compound; symmetry; case; method; remark; result
AlCu; R-3m, no. 166; +0.5% strain applied along the [0001] axis; TPSS; -; "density of states within about 0.2 eV of the Fermi level 0.328 states/eV per atom; mean Fermi velocity 9.406 10⁵ m/s"
ordered W0.5Mo0.5N; P3m1, no. 156; -; LDA+SOC; -; density of states within about 0.2 eV of the Fermi level 0.343 states/eV per atom
ordered W0.5Mo0.5O3; P4/mmm, no. 123; pressurized to 7.5 GPa; GGA-PBE; doubtful; density of states within about 0.2 eV of the Fermi level 0.074 states/eV per atom
TiVC2; R-3m, no. 166; ε_biax = -2% in the (11-20) plane; GGA-PBE; -; "density of states within about 0.2 eV of the Fermi level 0.403 states/eV per atom; mean Fermi velocity 4.147 10⁵ m/s; energy relative to the unstrained cell 15.39 meV/atom; mean in-plane stress, positive in tension -13.18 GPa"
AgSn; P63/mmc, no. 194; -; GGA-PBE; -; "density of states within about 0.2 eV of the Fermi level 0.374 states/eV per atom; mean Fermi velocity 11.09 10⁵ m/s"
KYIn2Sb2; Pmm2, no. 25; pressurized to 3 GPa; GGA-PBE; doubtful; density of states within about 0.2 eV of the Fermi level 0.259 states/eV per atom
CoCu3; Cmmm, no. 65; +3% strain applied along the [100] axis; BLYP; -; "density of states within about 0.2 eV of the Fermi level 0.675 states/eV per atom; mean Fermi velocity 3.420 10⁵ m/s; spin polarisation near the Fermi level -52.19 %; largest spin moment on one atom 1.337 μB"
KNaWCl6; F-43m, no. 216; -; WC; -; density of states within about 0.2 eV of the Fermi level 0.994 states/eV per atom